Simulation summary

- Nb<sub>5</sub>Cr (space group Cmmm, #65), biaxially strained by -2.4% in the (010) plane: r2SCAN longest Cr–neighbour distance in the first coordination sphere 2.789 angstrom, out-of-plane strain ε<sub>⊥</sub> for the (010) orientation 3.917 %
- Nb4VCrC2N4 (space group Cm), -1.5% biaxial strain in the (100) plane: r2SCAN longest Cr–neighbour distance in the first coordination sphere 2.157 angstrom, out-of-plane strain ε<sub>⊥</sub> for the (100) orientation 0.964 %
- CrRh (space group Pmma, #51), pressure: 2 GPa: r2SCAN longest Cr–neighbour distance in the first coordination sphere 2.723 angstrom, change in cell volume -0.704 %
- V<sub>3</sub>Cr<sub>2</sub>W<sub>7</sub> (space group Immm, #71), biaxially strained by +3.6% in the (100) plane: r2SCAN longest Cr–neighbour distance in the first coordination sphere 2.739 angstrom, out-of-plane strain ε<sub>⊥</sub> for the (100) orientation -3.467 %
- Cr<sub>2</sub>Ta<sub>2</sub>C<sub>3</sub> (space group C2/m, #12), biaxially strained by +1% in the (010) plane: r2SCAN longest Cr–neighbour distance in the first coordination sphere 1.989 angstrom, out-of-plane strain ε<sub>⊥</sub> for the (010) orientation -0.515 %
- Hf<sub>2</sub>CrN<sub>3</sub> (space group Immm, #71), biaxially strained by -0.75% in the (001) plane: r2SCAN longest Cr–neighbour distance in the first coordination sphere 2.223 angstrom, out-of-plane strain ε<sub>⊥</sub> for the (001) orientation 0.558 %
- CrAu<sub>5</sub> (space group Cmmm, #65), biaxially strained by -0.75% in the (001) plane: r2SCAN longest Cr–neighbour distance in the first coordination sphere 2.901 angstrom